Compound & Symmetry & Case & Theory & Remark & Result \\
\hline
Ba2ZnO2Cl2 & C2/m, No. 12 & - & SevenNet-l3i5 (machine-learned potential) & - & E_form -2.28 eV atom⁻¹ \\
NiSnBiSb & Pm, No. 6 & - & DFT-PBEsol & - & average volume per atom 28.7 Å^3/atom \\
ordered Mg0.625Cd0.375 & Cmmm, No. 65 & - & BEEF-vdW & - & mean density of states in a window of roughly ±0.2 eV centred on EF 0.373 states/eV per atom \\
SiSb4Te7 & P-3m1 & +1.2% biaxial strain in the (0001) plane & r2SCAN+rVV10 & - & calculated lowest direct band-gap energy E_dir 0.268 eV \\
BaSnSb2O8 & C2/m, No. 12 & - & DFT-r2SCAN & - & calculated band gap 2.46 eV \\
ZrTeS2 & Pm, No. 6 & - & HSE06+D3(BJ) & doubtful & calculated band gap 0.46 eV \\
TaRhCoZn & F-43m & - & rMS-RPBEl & - & E_form -0.40 eV atom⁻¹ \\
AgPO3 & R-3, No. 148 & same cell size and shape as AgVO3 & r2SCANh & - & calculated lowest direct band-gap energy E_dir 1.582 eV \\
ScMnFe2C & P4/mmm, No. 123 & - & DFT (LDA) & - & magnetic moment per atom 0.35 Bohr magnetons per atom \\
Ta2V3W & R-3m & - & HISS+SOC & - & mean density of states in a window of roughly ±0.2 eV centred on EF 0.225 states/eV per atom \\
δ-Ni2Al3 & P-3m1 & - & AM05 & - & average volume per atom 13.5 Å^3/atom \\
Cs2CrF2I4 & I4/mmm, No. 139 & - & DFT-HSE06 & - & magnetic moment per atom 0.32 Bohr magnetons per atom \\
LuAlSi2 & P-3m1, No. 164 & - & DFT-PBEsol & without LO-TO splitting & highest phonon wavenumber at q = 0 (without LO–TO splitting) 403 cm-1 \\
ScMn2B6 & Immm, No. 71 & FM ordering & DFT-r2SCAN & - & magnetic moment per atom 0.31 Bohr magnetons per atom \\
MgB4 & Pnma, No. 62 & (001) in-plane biaxial strain of +3.6%, no out-of-plane cell relaxation & DFT-HSE06 & - & calculated lowest direct band-gap energy E_dir 0.878 eV; directionally averaged hole effective mass (harmonic mean) 0.208 m_0; strain energy per atom 26.49 meV atom⁻¹; half-trace of the in-plane stress tensor (compression negative) 12.61 GPa \\
HfZrGeO6 & I4mm, No. 107 & - & DFT-PBEsol & - & E_form -2.69 eV atom⁻¹ \\
Mn2PdNiSb2 & R3m, No. 160 & - & DFT (LDA) & - & magnetic moment per atom 1.33 Bohr magnetons per atom \\
Ir2Ni & P-3m1, No. 164 & - & DFT-r2SCAN & - & mean density of states in a window of roughly ±0.2 eV centred on EF 1.173 states/eV per atom; average band velocity magnitude at EF 4.296 10⁵ m/s \\
Y4Rh3Pt & P4/mmm, No. 123 & biaxially strained by +1% in the (110) plane & DFT-r2SCAN & - & mean density of states in a window of roughly ±0.2 eV centred on EF 0.486 states/eV per atom; half-trace of the in-plane stress tensor (compression negative) 1.577 GPa \\
RuCo5Cu2 & P-6m2 & - & DFT-PBEsol & - & E_form 0.15 eV atom⁻¹ \\
In2Ga2BAs5 & R3m & -4.5% biaxial strain in the (0001) plane & GFN1-xTB (tight binding) & - & strain energy per atom 32.61 meV atom⁻¹; half-trace of the in-plane stress tensor (compression negative) -5.360 GPa \\
CaIn2O4 & I4/mmm, No. 139 & - & rev-vdW-DF2 & - & directionally averaged hole effective mass (harmonic mean) 1.591 m_0 \\
Ru3Co & Immm, No. 71 & same cell size and shape as Fe3Co & PBEsol+DMFT & - & largest screened d-shell local moment in the paramagnetic phase 0.816 μ_B; maximum equal-time d-shell moment 1.594 μ_B; quasiparticle mass renormalization 1.847 \\
C5H10N2Te2 & C2/c, No. 15 & - & rVV10 & - & calculated band gap 1.14 eV \\
MnAl & Pm-3m & - & DFT-HSE06 & - & magnetic moment per atom 1.84 Bohr magnetons per atom \\
TiNi6As & P4/mmm, No. 123 & - & MACE-MPA-0 (machine-learned potential) & - & incompressibility 184 GPa \\
Zr3Rh2PdAlIn2 & Amm2, No. 38 & biaxially strained by +1% in the (001) plane & DFT-HSE06 & - & calculated band gap 0.00 eV \\
AsSeF & P21, No. 4 & - & rVV10 & - & electron effective mass 0.55 m_0 \\
Cd5S3SeTe & R3m, No. 160 & under 2 GPa pressure & DFT-PBEsol & - & average volume per atom 21.1 Å^3/atom \\
RhNiAgRu3 & Amm2, No. 38 & - & MACE-MPA-0 (machine-learned potential) & without LO-TO splitting & highest phonon wavenumber at q = 0 (without LO–TO splitting) 262 cm-1 \\
MoPt3Cu2 & P4/mmm, No. 123 & - & DFT-HSE06 & - & calculated band gap 0.00 eV \\
Gd2CrO6 & I-42m, No. 121 & - & DFT-PBEsol & - & E_form -2.85 eV atom⁻¹ \\